{"compound": "alumina (Al2O3)", "space_group": "R-3", "system": "(11-20) facet, film 4.8 angstroms in thickness", "method": "PBE", "ionization potential [eV]": 6.97}
{"compound": "Y2Lu2S3O3", "space_group": "C2", "method": "r2SCAN", "density [g/cm³]": 5.594, "mean distance to the nearest neighbour [Å]": 2.280, "lattice constant a [Å]": 10.98, "lattice constant b [Å]": 6.279, "lattice constant c [Å]": 7.068, "β of the conventional cell [°]": 125.0}
{"compound": "WTi3C4", "space_group": "R-3m", "system": "Zr_Ti (site 2 of 2), 1/12 substitution", "method": "r2SCAN+SOC", "density of states within about 0.4 eV of the Fermi level [states/eV per atom]": 0.259}
{"compound": "SnBiSbTe4", "space_group": "R3m", "system": "free-standing 2D crystal, 2L", "method": "r2SCAN+rVV10", "calculated band gap [eV]": 0.58}
{"compound": "ordered In0.6Ga0.4P0.2As0.8", "space_group": "Cm", "system": "neutral Vac_In (next to 3 As and 1 P), cell size N_atoms = 30", "method": "LDA", "remark": "doubtful: the moment doesn't fit the electron count, so bands are partly filled on this k-mesh", "net spin moment of the cell [μB]": 0.682, "largest spin moment on one atom [μB]": 0.061}
{"compound": "ordered MoS1.5Te0.5", "space_group": "P3m1", "system": "neutral Mo_Te, cell size N_atoms = 24", "method": "rev-vdW-DF2", "net spin moment of the cell [μB]": 1.996, "largest spin moment on one atom [μB]": 1.305}
{"compound": "ordered Hf0.5Ti0.5SeTe", "space_group": "P3m1", "system": "Sn_Ti, 1/4 substitution", "method": "r2SCAN+D3(BJ)", "lattice constant a [Å]": 3.817, "lattice constant c [Å]": 12.91, "mean distance from the doped site to its 6 nearest neighbours [Å]": 2.812, "change in volume per atom [%]": 3.496}
{"compound": "HfZrTi2Se8", "space_group": "P2/m", "system": "sheet, 1 layer", "method": "PBE+D3(BJ)", "work function [eV]": 5.27}
{"compound": "zinc-blende aluminum nitride", "system": "neutral Li_i, 32-atom simulation cell, Al-rich chemical potentials", "method": "r2SCAN", "defect formation energy [eV]": 2.73}
{"compound": "ordered CsI0.75Br0.25", "space_group": "Im-3m", "method": "PBE", "energy of formation [eV per atom]": -1.68}
{"compound": "zinc-blende Sn0.5Ge0.5", "system": "(110) facet, H-capped slab of thickness 8.7 Å", "method": "vdW-DF-cx", "electron affinity [eV]": 3.88}
{"compound": "Co2HfSi2", "space_group": "I4/mmm", "system": "(100) facet, film 3.7 angstroms in thickness", "method": "optB86b-vdW", "remark": "doubtful: it includes the strain energy of another functional's geometry", "surface energy [J/m²]": 2.61}
{"compound": "TaCoW2", "space_group": "F-43m", "system": "neutral W vacancy (next to 4 Co and 4 W), 32-atom cell, from the pure elements", "method": "LDA", "remark": "not the ground state; doubtful: it includes the strain energy of another functional's geometry", "defect formation energy [eV]": 2.79}
{"compound": "indium nitride (InN)", "space_group": "F-43m", "method": "PBE", "lattice constant a [Å]": 5.054, "density [g/cm³]": 6.629, "mean distance to the nearest neighbour [Å]": 2.188, "shortest distance between two atoms [Å]": 2.188, "observed": "a = 4.98 Å (3C, 298 K), density = 6.97 g/cm³ (cubic, X-ray)"}
{"compound": "L10 NiZn", "space_group": "P4/mmm", "system": "(110) surface, 7.7 Å film", "method": "PBEsol", "remark": "doubtful: it includes the strain energy of another functional's geometry", "surface energy [J/m²]": 1.96}
{"compound": "W3S5Se", "space_group": "Cm", "system": "free-standing 2D crystal, layer number N = 1", "method": "PBE+D3(BJ)", "mean distance to the nearest neighbour [Å]": 2.422, "height between the outermost atoms [Å]": 3.333, "lattice constant a [Å]": 3.179, "lattice constant b [Å]": 16.50}